First-principles data

compound  space group  system  theory  remark  result
Cl_O in amorphous In-Zn oxide (In:Zn = 1:1)  -  oxygen site, original nearest neighbors: Zn 1.95 Å, In 2.05 Å, In 2.11 Å  HISS  a learned potential made the glass; not checked against measurements; one site in one model; includes a lasting rearrangement of the glass  O vacancy filling energy relative to ½Cl2 (q = 0 empty, q = +1 filled, EF at the CBM, negative if exothermic) -1.81 eV; O vacancy filling energy relative to ½Cl2 (q = +2 empty, q = +1 filled, EF at the CBM, negative if exothermic) -2.39 eV
gas-phase dissociation BCl2(dmp) → BCl(dmp) + Cl  -  dmp: 3-dimethylaminopropyl  ωB97M-V//ωB97X-D3(BJ)  not checked against measurements  ΔE_diss(0 K) 5.19 eV
Cu  Fm-3m  N-S pair (interstitial N and S on Cu's site), 108-site supercell, 2.74 Å apart, sharing no host neighbours, N beside 5 Cu  r2SCAN meta-GGA  not checked against measurements  binding energy (positive for attraction) -0.227 eV
SH⁻ formation from gaseous LaCl2(SH) by electron-induced ion-pair dissociation, leaving LaCl2⁺  -  -  r2SCAN-D4//ωB97X-D3(BJ)  not checked against measurements  0 K thermochemical limit for the reaction 7.62 eV
gallium zinc oxide (amorphous, 5 Ga per 1 Zn)  -  O atom (bonded to 3 Ga at 1.89 to 2.00 Å), non-defective cell, melt-quench realization 1  r2SCAN with semicore states  such values missed their lab check; a learned potential made the glass  C_Q(¹⁷O) 5.68 MHz
the gas-phase dissociation C2F3Br → CFBr + CF2  -  parent molecule: bromotrifluoroethylene  ωB97M-V//ωB97X-D3(BJ)  not checked against measurements  ΔE_diss(0 K) 3.50 eV
O vacancy occupied by a single H atom in amorphous In-Ga-Zn-O (In:Ga:Zn = 4:1:1)  -  charge +1, with H bonded to In at 1.87 Å, Zn at 2.18 Å, In at 2.30 Å, and 2.73 Å from the nearest O  r2SCAN meta-GGA  a learned potential made the glass; this method's wavenumbers just missed their lab check  highest harmonic wavenumber of H 1292 cm-1; Bader charge of H -0.48 e
low-density amorphous InGaZnO4 (4.75 g/cm³)  -  O atom (bonded to 2 In, 1 Ga and 1 Zn; 3.16 Å from the defect) at an O vacancy holding one H (charge -1; as H on metal; the missing O was bonded to 2 In and 1 Zn; nearest metals Zn at 1.8 Å, In at 2.3 Å, In at 2.3 Å, Ga at 3.2 Å and Ga at 3.7 Å)  r2SCAN meta-GGA  such values missed their lab check; a learned potential made the glass; metals trap two of the electrons, and in HSE06 such forms are almost never as stable as charge +1  C_Q(¹⁷O) -1.94 MHz; asymmetry parameter of the nuclear quadrupole interaction 0.23
gaseous IrF5⁻  -  doublet, anion of: iridium pentafluoride  ωB97M-V//ωB97X-D3(BJ)  -  electronic energy of the S = 3/2 state relative to the S = 1/2 state 0.33 eV
single interstitial Co atom in a-Al2O3  -  Fermi level at the middle of the band gap  HSE06 on r2SCAN geometries  not checked against measurements; a learned potential made the glass  thermodynamically stable charge state 2 e
disilicon dinitride oxide (Si2N2O)  Cmc21, orthorhombic  substitutional aluminum impurity at the silicon site, charge +1, spin 1, about C1 symmetry, nucleus: N with 2 Si at 1.76 to 1.77 Å and 1 Al at 1.90 Å, with the most spin, mean of 2 alike  DD-PBE0 on HSE06 geometries  -  ¹⁴N Fermi contact hyperfine constant 13.1 MHz; ¹⁴N anisotropic hyperfine constant b (A∥ = a + 2b) 18.9 MHz; CQ(¹⁴N) 4.88 MHz; net unpaired spin inside the atomic Voronoi polyhedron 0.809 electrons
clean (100) surface of TiN  -  reaction [C4H7O]* + RuCp2 → C5H5* + [C4H7O]Ru(C5H5)* (RuCp2 = bis(cyclopentadienyl)ruthenium) at a full inhibitor layer of butanal (bound by butanal → C4H7O* + ½ H2; 5.6 per nm²), in-plane cell area 1.78 nm²  rev-vdW-DF2//r2SCAN+rVV10  not checked against measurements; from a constrained structure, not a true saddle  transition-state level, with the zero of energy at the separated reactants 5.32 eV
Au2TiAl  Fm-3m, cubic  structure optimized with r2SCAN  LAK + Boltzmann transport with a constant mean free path  not checked against measurements; the lattice has imaginary phonons at 295 K in one or more functionals  transverse Lorentz-force magnetoresistance Δρ/ρ (mean over three axes, B × MFP = 100 T nm) 0.45 %; transverse Lorentz-force magnetoresistance Δρ/ρ (mean over three axes, B × MFP = 1000 T nm) 7.1 %; longitudinal orbital MR (three-axis average, field × mean free path = 100 T nm) 0.36 %; longitudinal orbital MR (three-axis average, field × mean free path = 1000 T nm) 6.1 %
bare Mo(110)  -  reaction [C5H7O2]* + Mo(C6H6)2 → [C5H7O2]Mo(C6H6)* + C6H6 at a full inhibitor layer of acetylacetone (enol) (bound by Hacac → C5H7O2* + ½ H2; 3.3 per nm²), 1.54 nm² cell  rev-vdW-DF2//r2SCAN+rVV10  not checked against measurements; from a constrained structure, not a true saddle; the true top may be higher  reaction barrier from the adsorbed state 1.66 eV
interstitial C in the Σ9 (221)[1-10] symmetric tilt GB of CsCl-structure NiAl  -  1 solute atom per 0.74 nm²  GGA-PBEsol  not checked against measurements; the cut leaves faces that lie above the crystal's plain ones  Rice-Wang ΔW_sep per solute, most favorable free-surface site on either side of the fracture (< 0 embrittling) -1.28 eV
hydrogen atom replacing sulfur in a free-standing 1T-SnS2 monolayer  -  -  HSE06 hybrid DFT  -  q at EF = E_VBM + Eg/2 1 e; maximum stable defect charge q_max 1 e; lowest accessible stable charge state q -1 e
Y substituting for Hf paired with an O vacancy at the 180° domain wall on (100) in polar orthorhombic (Pca2₁) Hf0.5Zr0.5O2  -  unchanged tetragonal pattern, no offset of the polar layers, alternating (001) cation layers, defect complex of charge +1 at (0, 0, 0) and (0.25, -0.25, 0.25) in the nonpolar parent's unit cell, 3-coordinated O site, one complex per 51 Å² of domain wall, wall propagating by O shifts within the same cation tetrahedron  r2SCAN+rVV10  not checked against measurements; the defect changes its form as the wall passes; a layer can be half reversed, so the wall's places are only nominal; the wall slides freely from some places; the fixed cell favours places midway through a step; depends on the cell's width; uncorrected for its images' field, which can attract the wall  overall barrier to wall passage through the defect, lower-barrier direction 0.982 eV; ΔE_barrier for the DW to pass the defect, overall, harder direction 1.119 eV
alpha-quartz silicon(IV) oxide  P3221, trigonal  interstitial oxygen, charge +1, spin 1/2, about C1 symmetry, nucleus: Si with 4 O at 1.58 to 1.77 Å, 2.65 Å from the atom with the most spin  DD-PBE0 on HSE06 geometries  -  net unpaired spin inside the atomic Voronoi polyhedron -0.004 electrons
gas-phase dissociative electron attachment e⁻ + Zn(vinyl)2 → Zn(vinyl) + C2H3⁻  -  -  CCSD(T)//ωB97X-D3(BJ)  not checked against measurements  0 K thermochemical limit for the reaction 2.96 eV
wurtzite GaN with Zn on 16.7% of the cation sites and Zr on 16.7% of the cation sites  -  (0001) film at 0% biaxial strain, one quasi-random Ga32Zn8Zr8N48 cell  r2SCAN+rVV10  not checked against measurements  stiffened longitudinal acoustic velocity along c 7.00 km/s
normal In-O bond near the interface of a-SiO2 on a-InGaZnO4  -  1.8 Å into the amorphous InGaZnO4 from interface 1, total charge 0, reaction: among the atoms of In-O + HF, a step that breaks In-O, In-O, Zn-O, Zn-F, Zn-O and O-H and forms In-O, In-F, Zn-O, Zn-O and O-H  RPBE + transition-state theory with a kT/h prefactor  one path at one site in one model; a more direct path may be much lower; may include a change elsewhere in the stack; not checked against measurements  log10 kf (kf in s⁻¹, ZPE-corrected) at 125 °C 1.2; log10 kf (kf in s⁻¹, ZPE-corrected) at 400 °C 6.2; log10 of the reverse-reaction rate per second with zero-point vibrational energy correction, 125 °C -1.3; log10 of the reverse-reaction rate per second with zero-point vibrational energy correction, 400 °C 4.7
amorphous InGaZnO_x (In/Ga/Zn molar ratio 1/1/2)  -  O atom (bonded to 1 In and 3 Zn at 1.92 to 2.31 Å), non-defective cell, melt-quench realization 3  r2SCAN with semicore states  such values missed their lab check; a learned potential made the glass  C_Q(¹⁷O) -1.17 MHz
prereaction complex for gas-phase formation of MoO2(CH3O)F and HF from MoO2F2 and CH3OH by protonolysis  -  multiplicity: singlet  ωB97X-D3(BJ)  -  H–F distance (bond formed in the reaction) 2.33 angstrom; H-F Mayer bond order (bond formed by the reaction) 0.00
hydroxylated m-HfO2(-111) slab with 2.3 singly coordinated and 2.3 bridge-bonded OH groups per nm² of surface  -  surface O atom (bonded to 2 Hf, and to C of the adsorbate; 0.4 Å below the adsorbate-free surface's top heavy atom) beside reacted CF2 (split into CHF (with H from the slab, on O) and F (on Hf)), adsorbate coverage of 0.76 per nm²  r2SCAN ΔSCF on r2SCAN+rVV10 geometries  its lab check passed, but had no case like this; other products may be lower  ΔBE_initial(O 1s) vs. substrate peak 2.37 eV
α-beryllium monoxide  -  substitutional phosphorus impurity at the oxygen site, zero net charge, N↑ − N↓ = 1  r2SCAN meta-GGA  -  off-centre shift of phosphorus relative to the lattice site 0.07 angstrom
Al(CH3CH(CH2)CH3)_ads + H_ads → Al_ads + CH3CH(CH3)CH3_ads on an IrAl(110) slab with a mixed Al/Ir top layer  -  -  RPBE//rev-vdW-DF2  -  Ea relative to separately adsorbed reactants 1.95 eV
GeFBr2⁺ + Br + 2e⁻ channel in electron ionization of gaseous GeFBr3  -  -  ωB97M-V//ωB97X-D3(BJ)  not checked against measurements  0 K thermochemical limit for the reaction 11.63 eV
Ta3N5  Cmcm  Cr on Ta's site, on the 8f site with 6 N neighbours at a mean 2.09 Å  HSE06 hybrid DFT  this method missed its lab check  most positive thermodynamically stable charge state 1 e; lower end of the stable charge-state range -2 e
clean Ru(0001)  -  dichlorobis(cyclopentadienyl)hafnium adsorbed on a full inhibitor layer of butanethiol (bound by BuSH → C4H9S* + ½ H2; 5.7 per nm²), less one molecule per cell,, in-plane cell area 1.57 nm²  transition-state theory on rev-vdW-DF2//r2SCAN+rVV10  not checked against measurements; with estimated vibrations  log10 of the rate coefficient for molecular desorption in s⁻¹ at 150 °C 12.5
diamond-cubic Ge  Fd-3m  N on Ge's site next to a vacancy of Ge, at the measured lattice, charge -3, atom: N with 3 Ge at 1.95 to 1.96 Å, part of the defect  r2SCAN ΔSCF  such values missed their lab check; one k-point can split like atoms by about 0.3 eV; less sure, as charge may have moved towards the hole  N 1s XPS chemical shift vs. N on the Ge site (q = -1) 0.00 eV; N 1s XPS shift due to final-state effects (referenced to nitrogen substituting for germanium in the -1 charge state) 0.08 eV
metallic rhodium (Rh)  Fm-3m, cubic  migration of the iodine interstitial, migrating iodine ejects and replaces a lattice rhodium atom, exposed to I2 at 1 bar, for a hypothetical dilute solution that forms no compound  r2SCAN + harmonic transition-state theory  not checked against measurements; the small cell strains the interstitial, raising its energy; the small cell strains the saddle, raising its energy; one saddle of the network is mostly a move of host atoms, with an assumed prefactor; the barrier differs much at the rougher settings that chose the path  log10 permeability in atoms/(m·s) at 100 °C -107.2; log10 permeability in atoms/(m·s) at 400 °C -51.4; log10 permeability in atoms/(m·s) at 800 °C -25.5
CH2NH2(ads) → CHNH2(ads) + H(ads) on the Co(0001) surface  -  -  harmonic transition-state theory on r2SCAN+rVV10//rev-vdW-DF2  the same calculation in rev-vdW-DF2 missed its lab check on barriers  log10 of the forward rate constant in s⁻¹ at 200 °C 6.3; log10 of the forward rate constant in s⁻¹ at 300 °C 7.4; log10 of the forward rate constant in s⁻¹ at 400 °C 8.2; log10 of the reverse rate constant in s⁻¹ at 300 °C, per site at unit coverages 6.5